Simulation summary

* PtIr₂Ti₃ in P4/mmm, (001) in-plane biaxial strain of +2.4%: HISS+SOC atomic volume 15.1 A^3/atom
* La2Ir2Pd in C2/m: optB88-vdW N(E) within ~0.4 eV of E_F 0.594 states/eV per atom
* Sc₃La₂P₄As in Imm2, (010) in-plane biaxial strain of +0.8%: CHGNet 0.3.0 (machine-learned potential) E_strain 1.417 meV per atom, mean in-plane stress (negative in compression) 1.207 GPa
* Sn₂Cu₃S₂ in R3̄m: DFT (PBEsol) theoretical band gap E_g 0.00 eV